1. HF-adsorbed hydroxylated β-Ga$_2$O$_3$(010) (4.4 HF/nm² on a surface with 5.8 terminal and 5.8 bridging OH/nm²), 1.37 nm² cell: r2SCAN+rVV10 (remark: from a provisional projection) arithmetic mean of the F-Ga ICOHP over added F atoms bonded to 1 Ga -5.22 eV, ICOBI_avg (F–Ga) for added F with 1 F–Ga bonds 0.43